Simulation summary

Task: estimate the HSE06 on r2SCAN+rVV10 geometries result for Zn-substituted Pbca Hf0.5Zr0.5O2 (antipolar orthorhombic), Zn/(all cations) = 3.12%, compensating O vacancy site fraction = 1.56% (polar-phase (111) in-plane lattice, ε_∥ = -2%, this phase in its lowest-energy epitaxial orientation, single quasirandom Zr16Hf15ZnO63 supercell) (remark: not checked against measurements).
Answer: HOMO energy relative to the polar Pca2_1 film, anion-aligned -0.14 eV and ΔE_CBM vs polar Pca21 film (anion alignment) 0.06 eV